4H-SiC [P63mc, hexagonal], defect pair of fluorine at an interstitial site and fluorine at an interstitial site, 4H polytype, charge -1, spin 1/2, about Cs symmetry, nucleus: C with 3 Si at 1.81 to 1.86 Å, with the most spin by HSE06 hybrid DFT (remark: this charge is never the stable one) → isotropic ¹³C hyperfine coupling a 83.4 MHz, axial ¹³C hyperfine coupling b (A∥ = a + 2b) 69.5 MHz, net spin on the atom (in its Voronoi cell) 0.711 electrons, net s spin on the atom (in its PAW sphere) 0.025 electrons, net p spin on the atom (in its PAW sphere) 0.389 electrons